DFT results

At the DFT-r2SCAN level, wurtzite ZnO with Cd on 8.33% of the cation sites ((0001) film at -3% biaxial strain, one quasi-random Zn44Cd4O48 cell) (remark: the same calculation in r2SCAN+rVV10 missed its lab check) shows a high-frequency relative permittivity ε∞ perpendicular to c of 4.50 and a high-frequency dielectric constant parallel to the c axis of 4.74.
According to RPBE//rev-vdW-DF2, CH₂CH₂OH adsorbed on Ru(0001) precovered with 1.9 chd per nm² (1.59 nm² cell, chd: 1,3-cyclohexadiene) (remark: the same calculation in rev-vdW-DF2 missed its lab check on clean surfaces; the clean surface's cell may differ in width) has a coverage-induced change in adsorption energy from the clean surface (positive if weaker) of 0.45 eV.
According to r2SCAN ΔSCF on r2SCAN+rVV10 geometries, a Cl atom (bonded to Si of the surface) of reacted SiH2Cl2 (split into ClH2Si (on C and Si) and Cl (on Si)) on bare 4H-SiC(112̄0) (surface coverage 0.93 nm⁻²) (remark: not checked against measurements; other products may be lower) has a Cl 2p3/2 BE shift (reference: Cl attached to Si in SiH₂Cl₂ vapor) of -2.19 eV, a Cl 2p3/2 binding-energy shift excluding final-state relaxation, relative to Cl bound to Si in gaseous SiH₂Cl₂ of -0.25 eV and a screening contribution to the Cl 2p3/2 binding energy shift with respect to Cl bound to Si in gaseous SiH₂Cl₂ of -1.94 eV.
According to DFT-r2SCAN, Ar migration by the interstitial mechanism in Ni2Si (space group Pnma) (at rest Ar takes a site of Si and pushes that atom out, at the highest saddle for diffusion in three dimensions, Ar next to 4 Ni and 2 Si, host Si displaced off the lattice sites) (remark: rough, from a coarse k-mesh) has a V_rel of 29.7 Å^3.
According to RPBE on rescaled PBEsol geometries, ruthenium as a solute on the (111) face of iridium (space group Fm3̄m, No. 225) (unreconstructed stepped (332) surface, 12.5 Å wide terraces, close-packed B steps with triangular microfacets, one step-edge Ir replaced by Ru every 8.1 Å along the edge) has a magnetic moment on the Ru atom of 0.0 μB.
At the LC-ωPBE-D3(BJ)/SMD//B3LYP-D4 with no outer waters and a literature proton hydration energy level, the aqueous equilibrium [Co(C2H6O7P2)(H2O)4]⁺ ⇌ [Co(C2H5O7P2)(H2O)3] + H2O + H⁺ (ligand, in any protonation state: 1-hydroxyethane-1,1-diphosphonate) (remark: the same calculation in ωB97M-V/SMD missed its lab check; the method's mean absolute error on like measurements is 4.1 log units; a ligand is largely a radical, so the oxidation state is only formal) shows an acid dissociation exponent at 25 °C of -2.2.
According to DD-PBE0 on HSE06 geometries, a pair made of a substitutional Sr impurity at the Hf site and H in an interstitial position in ferroelectric orthorhombic hafnium dioxide (charge 0, spin 1/2, about C1 symmetry, nucleus: Hf with 7 O at 2.01 to 2.32 Å, 2.09 Å from the atom with the most spin) (remark: this charge is never the stable one; the electron may be partly the host's own; the isotropic part lacks core polarization) has an A_iso(¹⁷⁷Hf) of -23.5 MHz and a dipolar ¹⁷⁷Hf hyperfine coupling constant T (A∥ = a_iso + 2T) of -0.91 MHz.
According to r2SCAN+rVV10//rev-vdW-DF2, SiF₃ adsorbed on Si-terminated MnP-type RhSi(011) (axes b < a < c) precovered with 15.2 Si per nm² (surface cell area 1.58 nm²) (remark: the same calculation in rev-vdW-DF2 missed its lab check on clean surfaces) has a formation energy relative to HF(g), SiH₄(g) and H₂(g) of -4.83 eV and a coverage-induced change in adsorption energy from the clean surface (positive if weaker) of 0.36 eV.